{"formula": "monoclinic FeZr2S4", "sg": "Cm", "xc": "DFT (r2SCAN)", "rms displacement along one axis at 0 K (Fe) [Å]": 0.043, "rms displacement along one axis at 0 K (Zr) [Å]": 0.038, "rms displacement along one axis at 0 K (S) [Å]": 0.048}
{"formula": "YInBr6", "sg": "C2", "xc": "r2SCAN+rVV10", "rms displacement along one axis at 0 K (Y) [Å]": 0.047, "rms displacement along one axis at 0 K (In) [Å]": 0.044, "rms displacement along one axis at 0 K (Br) [Å]": 0.054}
{"formula": "monoclinic TeOF2", "sg": "P21", "xc": "r2SCAN+rVV10", "rms displacement along one axis at 0 K (Te) [Å]": 0.037, "rms displacement along one axis at 0 K (O) [Å]": 0.061, "rms displacement along one axis at 0 K (F) [Å]": 0.072}
{"formula": "monoclinic Cu2GaAlSe2S2", "sg": "C2", "xc": "DFT (r2SCAN)", "rms displacement along one axis at 0 K (Cu) [Å]": 0.053, "rms displacement along one axis at 0 K (Ga) [Å]": 0.043, "rms displacement along one axis at 0 K (Al) [Å]": 0.051, "rms displacement along one axis at 0 K (Se) [Å]": 0.041, "rms displacement along one axis at 0 K (S) [Å]": 0.049}
{"formula": "monoclinic BAsO3", "sg": "P21/c", "xc": "r2SCAN+rVV10", "rms displacement along one axis at 0 K (B) [Å]": 0.056, "rms displacement along one axis at 0 K (As) [Å]": 0.041, "rms displacement along one axis at 0 K (O) [Å]": 0.062}
{"formula": "orthorhombic Sr3AcFe2O8", "sg": "Amm2", "xc": "r2SCAN+U", "rms displacement along one axis at 0 K (Sr) [Å]": 0.039, "rms displacement along one axis at 0 K (Fe) [Å]": 0.036, "rms displacement along one axis at 0 K (Ac) [Å]": 0.029, "rms displacement along one axis at 0 K (O) [Å]": 0.060}
{"formula": "CaBiO3", "sg": "R3", "xc": "DFT (r2SCAN)", "rms displacement along one axis at 0 K (Ca) [Å]": 0.048, "rms displacement along one axis at 0 K (Bi) [Å]": 0.029}
{"formula": "alpha-Pb3V2O8", "xc": "DFT (r2SCAN)", "rms displacement along one axis at 0 K (Pb) [Å]": 0.040, "rms displacement along one axis at 0 K (V) [Å]": 0.041, "rms displacement along one axis at 0 K (O) [Å]": 0.067}
{"formula": "BaDyFe4O7", "sg": "P1", "xc": "r2SCAN+U", "rms displacement along one axis at 0 K (Ba) [Å]": 0.041, "rms displacement along one axis at 0 K (Dy) [Å]": 0.032, "rms displacement along one axis at 0 K (Fe) [Å]": 0.046, "rms displacement along one axis at 0 K (O) [Å]": 0.062}
{"formula": "triclinic BaAg2VSeS3", "sg": "P1", "xc": "DFT (r2SCAN)", "rms displacement along one axis at 0 K (Ag) [Å]": 0.056, "rms displacement along one axis at 0 K (Ba) [Å]": 0.044, "rms displacement along one axis at 0 K (V) [Å]": 0.047, "rms displacement along one axis at 0 K (Se) [Å]": 0.048, "rms displacement along one axis at 0 K (S) [Å]": 0.059}
{"formula": "hexagonal Co3Ru", "sg": "P-6m2", "xc": "DFT (r2SCAN)", "rms displacement along one axis at 0 K (Co) [Å]": 0.041, "rms displacement along one axis at 0 K (Ru) [Å]": 0.032}
{"formula": "tetragonal KGa3", "sg": "I-4m2", "xc": "DFT (r2SCAN)", "rms displacement along one axis at 0 K (K) [Å]": 0.069, "rms displacement along one axis at 0 K (Ga) [Å]": 0.047}
{"formula": "triclinic BaCu2SnSeS3", "sg": "P1", "xc": "r2SCAN+rVV10", "rms displacement along one axis at 0 K (Ba) [Å]": 0.042, "rms displacement along one axis at 0 K (Cu) [Å]": 0.057, "rms displacement along one axis at 0 K (Sn) [Å]": 0.040, "rms displacement along one axis at 0 K (Se) [Å]": 0.046, "rms displacement along one axis at 0 K (S) [Å]": 0.055}
{"formula": "Pb2HgO2Cl2", "sg": "C2/m", "xc": "r2SCAN+rVV10", "rms displacement along one axis at 0 K (Pb) [Å]": 0.038, "rms displacement along one axis at 0 K (Hg) [Å]": 0.038, "rms displacement along one axis at 0 K (O) [Å]": 0.059, "rms displacement along one axis at 0 K (Cl) [Å]": 0.068}
{"formula": "monoclinic Mn2TiSe4", "sg": "Cm", "xc": "DFT (r2SCAN)", "rms displacement along one axis at 0 K (Mn) [Å]": 0.052, "rms displacement along one axis at 0 K (Ti) [Å]": 0.051, "rms displacement along one axis at 0 K (Se) [Å]": 0.043}
{"formula": "Ta2O5", "sg": "Cm", "xc": "DFT (r2SCAN)", "rms displacement along one axis at 0 K (Ta) [Å]": 0.028, "rms displacement along one axis at 0 K (O) [Å]": 0.055}
{"formula": "rhombohedral Li7UO6", "sg": "R3", "xc": "r2SCAN+U", "rms displacement along one axis at 0 K (Li) [Å]": 0.082, "rms displacement along one axis at 0 K (U) [Å]": 0.026, "rms displacement along one axis at 0 K (O) [Å]": 0.058}
{"formula": "tetragonal LaIrP", "sg": "I41md", "xc": "DFT (r2SCAN)", "rms displacement along one axis at 0 K (La) [Å]": 0.036, "rms displacement along one axis at 0 K (Ir) [Å]": 0.033, "rms displacement along one axis at 0 K (P) [Å]": 0.049}
{"formula": "Ag2MgGeSe4", "sg": "I-4", "xc": "r2SCAN+rVV10", "rms displacement along one axis at 0 K (Ag) [Å]": 0.059, "rms displacement along one axis at 0 K (Mg) [Å]": 0.063, "rms displacement along one axis at 0 K (Ge) [Å]": 0.043, "rms displacement along one axis at 0 K (Se) [Å]": 0.048}
{"formula": "orthorhombic ZnGeAsP", "sg": "I212121", "xc": "DFT (r2SCAN)", "rms displacement along one axis at 0 K (Zn) [Å]": 0.046, "rms displacement along one axis at 0 K (Ge) [Å]": 0.040, "rms displacement along one axis at 0 K (As) [Å]": 0.040, "rms displacement along one axis at 0 K (P) [Å]": 0.048}
{"formula": "tetragonal Cu2ZnHfS4", "sg": "I-42m", "xc": "DFT (r2SCAN)", "rms displacement along one axis at 0 K (Cu) [Å]": 0.056, "rms displacement along one axis at 0 K (Zn) [Å]": 0.050, "rms displacement along one axis at 0 K (Hf) [Å]": 0.036, "rms displacement along one axis at 0 K (S) [Å]": 0.052}
{"formula": "orthorhombic HgCd2S3", "sg": "Cmc21", "xc": "r2SCAN+rVV10", "rms displacement along one axis at 0 K (Hg) [Å]": 0.048, "rms displacement along one axis at 0 K (Cd) [Å]": 0.048, "rms displacement along one axis at 0 K (S) [Å]": 0.054}
{"formula": "tetragonal HgCo(SCN)4", "sg": "I-4", "xc": "DFT (r2SCAN)", "rms displacement along one axis at 0 K (Hg) [Å]": 0.049, "rms displacement along one axis at 0 K (Co) [Å]": 0.055, "rms displacement along one axis at 0 K (C) [Å]": 0.073, "rms displacement along one axis at 0 K (N) [Å]": 0.082, "rms displacement along one axis at 0 K (S) [Å]": 0.070}
{"formula": "hexagonal RbSc(SeO3)2", "sg": "P63mc", "xc": "DFT (r2SCAN)", "rms displacement along one axis at 0 K (Rb) [Å]": 0.051, "rms displacement along one axis at 0 K (Sc) [Å]": 0.044, "rms displacement along one axis at 0 K (Se) [Å]": 0.040, "rms displacement along one axis at 0 K (O) [Å]": 0.070}